First-principles data

Q: What does hybrid DFT (HSE06) give for Cu2Mg(PO4)2 in C2?
A: The calculated direct band gap is 3.78 eV.

Task: estimate the DFT (r2SCAN) result for LaMg6Zn2 in P4/mmm.
Answer: Drude plasma energy ħΩ_p 5.06 eV, square root of the mean-square Fermi velocity 7.32 ×10⁵ m/s, resistivity–mean free path product (ρλ) 14.9 ×10⁻¹⁶ Ω m², lowest plasma frequency ω_p 4.64 eV, max. plasma freq. 5.25 eV and product of bulk resistivity and mean free path (ρ_0λ) along the optimal axis 14.0 ×10⁻¹⁶ Ω m²